silicon carbide (#216), ISF lying in the (111) plane, 2% in-plane biaxial tension (strain) by HSE06 on r²SCAN geometries (remark: not checked against measurements) => planar fault energy 28.3 mJ/m²
gallium antimonide (#216), antiphase boundary with (110) as its boundary plane, free-hole density of 2×10²⁰ /cm³ by LDA on r²SCAN geometries (remark: not checked against measurements) => planar fault energy 170 mJ/m²